DFT results

Within DFT (r2SCAN), Ti3TcRh2 [P4/mmm, no. 123] is found to have an E_f of -0.81 eV per atom. Within DFT (r2SCAN), CeNiTl [P-62m, no. 189] is found to have an E_f of -0.33 eV per atom. Within DFT-PBEsol, Nb4CrSi3 [I4/mcm, no. 140] is found to have an E_f of -0.65 eV per atom. Within r²SCAN+U, NiFe2Ti3(PO4)6 [R3, no. 146] is found to have an E_f of -2.56 eV per atom. MgRhP [P-62m, no. 189] was studied in DFT (r2SCAN), where its E_f equals -0.81 eV per atom. Within r²SCAN+U, Zn2CoTeO6 [C2/c, no. 15] is found to have an E_f of -1.49 eV per atom. Sc2In4O9 [P-3c1, no. 165] was studied in r²SCAN+rVV10, where its E_f equals -2.54 eV per atom. Within DFT (r2SCAN), δ-Pd2Al3 is found to have an E_f of -0.80 eV per atom. Within r²SCAN+rVV10, ZrSeS [P21/m, no. 11] is found to have an E_f of -1.68 eV per atom. Within r²SCAN+U, CrNbO4 [C2/m] is found to have an E_f of -2.71 eV per atom. Within r²SCAN+rVV10, Ag2HgGeTe2Se2 [C2, no. 5] is found to have an E_f of -0.15 eV per atom. Within DFT (r2SCAN), Ti4CO [Imma] is found to have an E_f of -1.31 eV per atom.